formula & symmetry & case & theory & remark & result \\
\hline
Al$_{5}$N$_{2}$P$_{2}$As & R3m & -1% [1-100] uniaxial strain & DFT (PBEsol) & - & volume 16.4 A^3/atom \\
ordered In$_{0.5}$Ga$_{0.5}$Te & I4/mcm & -1.5% [100] uniaxial strain & DFT (LDA) & without LO-TO splitting & highest optical phonon frequency at Γ 223 cm-1 \\